LuCu6O8I (space group Fm-3m, no. 225)
functional: r2SCAN meta-GGA
on-site magnetic moment m_Cu: 0.45 Bohr magnetons
on-site magnetic moment m_I: 0.07 Bohr magnetons
on-site magnetic moment m_O: 0.14 Bohr magnetons

NaBaPuCl6 (space group P-31c)
functional: r²SCAN+rVV10
on-site magnetic moment m_Pu: 4.71 Bohr magnetons

CsNiCoCl6 (space group P312, no. 149)
functional: r²SCAN+U+rVV10
on-site magnetic moment m_Ni: 1.67 Bohr magnetons
on-site magnetic moment m_Cl: 0.04 Bohr magnetons

KPdF6 (space group R-3m)
functional: r2SCAN meta-GGA
on-site magnetic moment m_Pd: 0.35 Bohr magnetons
on-site magnetic moment m_F: 0.09 Bohr magnetons

K5Pu3O12 (space group P-62m, no. 189)
functional: r2SCAN meta-GGA
on-site magnetic moment m_Pu: 1.64 Bohr magnetons

Y2Ru3Al (space group P6_3/mmc, no. 194)
functional: r2SCAN meta-GGA
on-site magnetic moment m_Y: -0.11 Bohr magnetons
on-site magnetic moment m_Ru: 0.86 Bohr magnetons
on-site magnetic moment m_Al: -0.03 Bohr magnetons

ScRh4PdGa2 (space group P4/mmm, no. 123)
functional: r2SCAN meta-GGA
on-site magnetic moment m_Sc: -0.05 Bohr magnetons
on-site magnetic moment m_Rh: 0.28 Bohr magnetons
on-site magnetic moment m_Pd: 0.27 Bohr magnetons

K2AgPdF6 (space group Fm-3m, no. 225)
functional: r2SCAN meta-GGA
on-site magnetic moment m_Ag: -0.14 Bohr magnetons
on-site magnetic moment m_Pd: 0.85 Bohr magnetons

Ta2MnCo (space group Fm-3m)
functional: r2SCAN meta-GGA
on-site magnetic moment m_Ta: 0.05 Bohr magnetons
on-site magnetic moment m_Mn: 0.13 Bohr magnetons
on-site magnetic moment m_Co: 1.58 Bohr magnetons

Pd3Pt2 (space group I4/mmm)
functional: r2SCAN meta-GGA
on-site magnetic moment m_Pt: 0.41 Bohr magnetons

TiNb3Mn8 (space group Cm, no. 8)
functional: r2SCAN meta-GGA
on-site magnetic moment m_Ti: -0.61 Bohr magnetons

MnAmO3 (space group Pnma)
functional: r²SCAN+U
on-site magnetic moment m_Mn: -3.33 Bohr magnetons
on-site magnetic moment m_Am: 5.41 Bohr magnetons

La2CeP3 (space group P-3m1, no. 164)
functional: r²SCAN+rVV10
on-site magnetic moment m_Ce: 0.81 Bohr magnetons

CsRbV2Br8 (space group R-3, no. 148)
functional: r²SCAN+U+rVV10
on-site magnetic moment m_V: 1.76 Bohr magnetons

Rh2NiGe (space group Fmmm)
functional: r2SCAN meta-GGA
on-site magnetic moment m_Ni: 0.73 Bohr magnetons

BaMnF5 (space group P2_12_12_1, no. 19)
functional: r²SCAN+U
on-site magnetic moment m_Mn: 3.27 Bohr magnetons

CrThSe3 (space group Pnma, no. 62)
functional: r2SCAN meta-GGA
on-site magnetic moment m_Cr: 3.46 Bohr magnetons
on-site magnetic moment m_Th: 0.08 Bohr magnetons

Mn5Co6As (space group Immm, no. 71)
functional: r2SCAN meta-GGA
on-site magnetic moment m_As: -0.04 Bohr magnetons

RbHgPuSe3 (space group Cmcm)
functional: r²SCAN+rVV10
on-site magnetic moment m_Pu: 4.87 Bohr magnetons

Ba2GaNpO6 (space group Fm-3m)
functional: r2SCAN meta-GGA
on-site magnetic moment m_Np: 1.80 Bohr magnetons
on-site magnetic moment m_O: -0.03 Bohr magnetons

Sc2RhPt9 (space group P4/mmm)
functional: r2SCAN meta-GGA
on-site magnetic moment m_Rh: 1.07 Bohr magnetons

Rh2PtIn (space group I-4m2)
functional: r2SCAN meta-GGA
on-site magnetic moment m_Pt: 0.18 Bohr magnetons

YUPu2N4 (space group P2/m, no. 10)
functional: r2SCAN meta-GGA
on-site magnetic moment m_Y: 0.04 Bohr magnetons
on-site magnetic moment m_U: -0.45 Bohr magnetons

Ni2Pd13 (space group P-1, no. 2)
functional: r2SCAN meta-GGA
on-site magnetic moment m_Ni: 1.26 Bohr magnetons

B2 EuSe
functional: r²SCAN+rVV10
on-site magnetic moment m_Eu: 6.91 Bohr magnetons
on-site magnetic moment m_Se: -0.08 Bohr magnetons
experiment: EuSe (NaCl type, Fm-3m): ordered moment 6.96 μB (for Eu, extrapolated to 0 K)

Ba2UF8 (space group I4/mmm, no. 139)
functional: r²SCAN+U
on-site magnetic moment m_U: 1.71 Bohr magnetons

NbV6Ru5 (space group Cmmm)
functional: r2SCAN meta-GGA
on-site magnetic moment m_Nb: -0.18 Bohr magnetons

K3SrAc2O6 (space group C2/m, no. 12)
functional: r2SCAN meta-GGA
on-site magnetic moment m_Ac: 0.03 Bohr magnetons

UIrB3 (space group P63/mmc)
functional: r2SCAN meta-GGA
on-site magnetic moment m_U: 1.28 Bohr magnetons
on-site magnetic moment m_Ir: 0.06 Bohr magnetons

MnPd7Sb2 (space group I4/mmm)
functional: r2SCAN meta-GGA
on-site magnetic moment m_Mn: 4.26 Bohr magnetons

ZrV2Te6 (space group C2/m, no. 12)
functional: r²SCAN+rVV10
on-site magnetic moment m_Zr: 0.07 Bohr magnetons
on-site magnetic moment m_V: 1.73 Bohr magnetons

Na3Sr2EuSb2As (space group Amm2, no. 38)
functional: r²SCAN+rVV10
on-site magnetic moment m_Eu: 6.91 Bohr magnetons